First-principles data

compound  symmetry  case  functional  result  measured
monoclinic AlB₃Sb₄  C2/m  -  DFT (r2SCAN)  density of states within about 0.4 eV of the Fermi level 0.082 states/eV per atom  -
Cd3SnTe4  Imma  -  DFT-PBE  density of states within about 0.4 eV of the Fermi level 0.250 states/eV per atom  -
tetragonal MgSi₈Ti₁₁  P4/m  -  WC  density of states within about 0.4 eV of the Fermi level 0.749 states/eV per atom  -
tetragonal In₂Ni₈Se  P4/mmm  -  DFT-PBE  density of states within about 0.4 eV of the Fermi level 0.833 states/eV per atom  -
NaCl-type CdTe  -  -  DFT-PBEsol  density of states within about 0.4 eV of the Fermi level 0.363 states/eV per atom; shear modulus (Hill average) 22.07 GPa; Young's modulus (Hill average) 58.60 GPa; energy relative to the wurtzite structure 118.4 meV/atom; Poisson's ratio (Hill average) 0.328; longitudinal speed of sound in a polycrystal 3.418 km/s  CdTe (F-43m): shear modulus = 13.9 GPa (polycrystal); CdTe (zincblende, F-43m): Young's modulus = 37 GPa, Poisson's ratio = 0.41, longitudinal speed of sound = 3.35 km/s
orthorhombic O₈TiV₂Zr  Imm2  -  PW91  density of states within about 0.4 eV of the Fermi level 0.350 states/eV per atom; spin polarisation near the Fermi level 79.02 %; largest spin moment on one atom 0.957 μB  -
monoclinic CoCuTe₄  P2₁/c  +3% (001) biaxial strain  DFT (r2SCAN)  density of states within about 0.4 eV of the Fermi level 0.372 states/eV per atom  -
rhombohedral Co₄TiW  R3̄m  -  DFT (r2SCAN)  density of states within about 0.4 eV of the Fermi level 1.089 states/eV per atom; spin polarisation near the Fermi level -25.13 %; largest spin moment on one atom 1.664 μB  -
monoclinic Cd₃S₂Se  P2/m  -2.4% (001) biaxial strain  PBE+SOC  density of states within about 0.4 eV of the Fermi level 0.086 states/eV per atom  -
monoclinic Co₃PtRuSi₁₀  Cm  at 12 gigapascals  DFT (r2SCAN)  density of states within about 0.4 eV of the Fermi level 0.214 states/eV per atom  -
monoclinic N₇Nb₅TaZr  Cm  -  DFT-PBE  density of states within about 0.4 eV of the Fermi level 0.370 states/eV per atom  -
monoclinic Mo₇N₈W  P2/m  -  DFT (r2SCAN)  density of states within about 0.4 eV of the Fermi level 0.378 states/eV per atom  -